Formula	Symmetry	System	Theory	Remark	Result	expt.
α-cristobalite GeO2	P41212	Ag substituting for Ge, 1 in 8	HSE06	-	calculated maximum bandgap in the neighbourhood of the Fermi energy 2.145 eV; calculated highest occupied to lowest unoccupied eigenvalue gap 0.622 eV; net magnetic moment of the simulation cell (spin only) 1 Bohr magnetons; largest atomic spin magnetic moment 0.301 Bohr magnetons	undoped GeO2 (amorphous): optical gap 5.63 eV
tetragonal Rb5KMo2Se8	P-42m	-	MACE-MPA-0 (machine-learned potential)	doubtful: the cell and its end members may not have kept one structure	mixing energy relative to K3MoSe4 and Rb3MoSe4 in the I-43m structure 0.575 meV per atom	-
tetragonal Co2ZnGe	P4/mmm	-	PBEsol	-	lowest optical phonon frequency at Γ (imaginary shown as negative) 158.6 1/cm	-
IrO2	Pa-3	Cd substituting for Ir, 6.25% Cd	r2SCAN	-	density of states within about 0.4 eV of the Fermi energy 0.598 states/eV per atom	-
cubic YPtAuIn	F-43m	neutral Y-on-Pt antisite defect, 32-atom cell, from the pure elements	r2SCAN	-	E_f 1.68 eV	-
Sn5BiSb4	Fmmm	In substituting for Sn (next to 1 Bi and 5 Sb), 1 in 15	SG4	-	density of states within about 0.4 eV of the Fermi energy 0.521 states/eV per atom	-
MgS2O7	P-1	Sb substituting for Mg (site 1 of 2), 25% Sb	LDA	-	net magnetic moment of the simulation cell (spin only) 1 Bohr magnetons; largest atomic spin magnetic moment 0.392 Bohr magnetons	-
tetragonal Ti8Nb	I4/mmm	(001)-oriented surface, 6.0 Å film	HSE06	-	electron work function 3.79 eV	-
tetragonal ScHfZn2	P4/mmm	-	SevenNet-l3i5 (machine-learned potential)	-	bulk modulus K 96 GPa	-
cubic La2NiGa6	Fm-3m	-	r²SCAN+rVV10	-	ΔH_f -0.63 eV per atom	-
monoclinic CaNi4Ga8	C2/m	Ge atom occupying a Ga lattice site (site 3 of 4), 1 in 16	r2SCAN	-	length of lattice vector a 9.937 Å; unit-cell parameter b 8.495 Å; cell parameter along the c axis 5.120 Å; ⟨d_NN⟩ (dopant site, 10-fold coordination) 2.639 Å; lattice volume change on a per-atom basis 0.219 %	-
tetragonal Ni5CuAl4	P4/mmm	(110)-oriented surface, 6.1 Å film	r2SCAN	-	density of states within about 0.2 eV of the Fermi energy 0.571 states/eV per atom	-
Zr3TiWSi3	P-6c2	Sc substituting for Zr, 1 in 12	AM05	doubtful: it includes the strain energy of another functional's geometry	substitutional energy 0.05 eV	-
ZnCu4	C2/m	-	PET-OMat-S (machine-learned potential)	-	volume 12.3 Å^3/atom	-
orthorhombic EuIn2	Imma	-	r2SCAN	-	ΔH_f -0.62 eV per atom	-
hexagonal Hf3Zr3GaSb2	P-62m	(10-10)-oriented surface, 19.5 Å film	PBEsol	-	surface formation energy 1.85 J/m²	-